Formula & Space group & Theory & Result \\
\hline
tetragonal niobium selenide (Nb9Se) & P4/m, no. 83 & r²SCAN+rVV10 & net magnetic moment μ 0.00 μB/atom \\
Mg2NbN3 & C2/c & r²SCAN & optical dielectric constant calculated with r2SCAN 9.39 \\